Calculated properties

According to PBE0, the complex formed by a C atom occupying a Si lattice site and a Si vacancy (C_{Si}–V_{Si}) in beta-silicon nitride (No. 176) (remark: C_Si–v_Si can rearrange into a lower defect; v_Si can rearrange into a lower defect) has a binding energy (positive if they attract) (C_Si(0) + v_Si(0) → C_Si–v_Si(0)) of 2.35 eV.